First-principles data

Ca7(CN2)3F8 in C2/m by r2SCAN meta-GGA => electronic contribution to the dielectric constant from r2SCAN 2.68
ZnIn2SnN4 in Pmn21 by r2SCAN meta-GGA => electronic contribution to the dielectric constant from r2SCAN 8.63
ZnGa2GeP4 in I-4 by r2SCAN meta-GGA => electronic contribution to the dielectric constant from r2SCAN 9.99
BaMg2WN4 in P3121 by r2SCAN meta-GGA => electronic contribution to the dielectric constant from r2SCAN 5.06
NaB3Se5 in Pna21 by r2SCAN meta-GGA => electronic contribution to the dielectric constant from r2SCAN 4.91
MgCd2P2 in P-3m1 by r2SCAN meta-GGA => electronic contribution to the dielectric constant from r2SCAN 11.85
LiHgAsS4 in I-4 by r2SCAN meta-GGA => electronic contribution to the dielectric constant from r2SCAN 6.14
Cd2GeSiAs4 in I-4 by r2SCAN meta-GGA => electronic contribution to the dielectric constant from r2SCAN 12.62
NaIrSe2 in P-3m1 by r2SCAN meta-GGA => electronic contribution to the dielectric constant from r2SCAN 10.10
AlSi2P in R3m by r2SCAN meta-GGA => electronic contribution to the dielectric constant from r2SCAN 9.84
Na2ZnSnSe4 in I-42m by r2SCAN meta-GGA => electronic contribution to the dielectric constant from r2SCAN 6.14
CsTaO3 in P4mm by r2SCAN meta-GGA => electronic contribution to the dielectric constant from r2SCAN 3.60